α-In2Se3-type monolayer of AlInSSe2 with Se-Al-S-In-Se stacking from the bottom, the polar form is the one with its fourfold metal below, in a form that is polar, but stacked as AbBaC, on the polar form's lattice; r2SCAN meta-GGA (remark: not checked against measurements); E − E_polar: 2.30 meV per 5-atom cell
α-In2Se3-type In2S3 monolayer, in a form with sixfold metals and the middle anion off-centre, on its own relaxed lattice; r2SCAN meta-GGA (remark: not checked against measurements); E − E_polar: -7.16 meV per 5-atom cell
monolayer of Ga2Se2Te adopting the α-In2Se3 structure, layer sequence Te–Ga–Se–Ga–Se from top to bottom, the polar form is the one with its fourfold metal below, in a form with sixfold metals and the middle anion centred (AbCaB), on its own relaxed lattice; r2SCAN meta-GGA (remark: not checked against measurements; the gap closes away from the polar form, so it's sensitive to the k-mesh); E − E_polar: 491.60 meV per 5-atom cell
monolayer of Al2Se2Te adopting the α-In2Se3 structure, layer sequence Te–Al–Se–Al–Se from top to bottom, the polar form is the one with its fourfold metal below, in a form with the polarity reversed, on its own relaxed lattice; r2SCAN+rVV10 (remark: not checked against measurements); E − E_polar: 84.01 meV per 5-atom cell
α-In2Se3-type In2SeTe2 QL, atomic order Te-In-Se-In-Te (bottom first), second-lowest form kept from a search in a 3×1 cell, on the polar form's lattice, space group P1; r2SCAN+rVV10 (remark: not checked against measurements; only roughly relaxed, and may have returned to the polar or another known form); E − E_polar: 51.00 meV per 5-atom cell; absolute electrostatic potential step across it: 0.47 V; height difference h between the uppermost and lowermost atomic planes: 6.98 Å
AlInS3 monolayer, α-In2Se3 structure, sulfur-aluminum-sulfur-indium-sulfur from the bottom, the polar form is the one with its fourfold metal below, in a form with the polarity reversed, on its own relaxed lattice; DFT-LDA (remark: not checked against measurements); E − E_polar: 78.88 meV per 5-atom cell
α-In2Se3-type Ga2S2Se QL, atomic order S-Ga-Se-Ga-S (bottom first), lowest form kept from a search in a 1×1 cell, on the polar form's lattice, space group Cm; r2SCAN+rVV10 (remark: not checked against measurements; only roughly relaxed, and may have returned to the polar or another known form); E − E_polar: 48.00 meV per 5-atom cell; absolute electrostatic potential step across it: 0.78 V; height difference h between the uppermost and lowermost atomic planes: 6.10 Å
AlInSe3 monolayer, α-In2Se3 structure, selenium-aluminum-selenium-indium-selenium from the bottom, the polar form is the one with its fourfold metal below, in a form with sixfold metals and the middle anion centred (AbCaB), on its own relaxed lattice; r2SCAN meta-GGA (remark: not checked against measurements); E − E_polar: 302.71 meV per 5-atom cell
monolayer of Al2SSe2 adopting the α-In2Se3 structure, layer sequence Se–Al–Se–Al–S from top to bottom, the polar form is the one with its fourfold metal below, in a form with sixfold metals and the middle anion centred (AbCaB), on the polar form's lattice; r2SCAN+rVV10 (remark: not checked against measurements); E − E_polar: 224.30 meV per 5-atom cell
α-In2Se3-type Ga2Se3 monolayer, at +1% biaxial strain, in a form with both metals fourfold, on the polar form's lattice; r2SCAN+rVV10 (remark: not checked against measurements); E − E_polar: 16.57 meV per 5-atom cell